First-principles data

Calculations on MnTl2KBr6 (P-1) with r2SCAN+U+rVV10 yield a total magnetic moment per atom of 0.40 μB/atom.

Calculations on ZrIn3Y3Se8 (R-3m) with r2SCAN+rVV10 yield a V_zz(Y) of 1.28 ×10²¹ V/m², an EFG asymmetry parameter η at the Y site of 0.83, a V_zz(In) of -2.66 ×10²¹ V/m², an EFG asymmetry parameter η at the In site of 0.04, a magnitude of C_Q(In) of 49.7 MHz and a highest pure quadrupole resonance frequency of indium of 8.29 MHz.